ZrS (P4/nmm), wavelength: 930, thickness: 10 | DFT (r2SCAN) | reflectance difference between polarizations at 930 nm 34 points